{"formula": "Si: silicon with 1 As and 3 Si added, in charge state +2, structure 858849", "xc": "PBEsol", "energy relative to the starting structure [eV]": -0.85}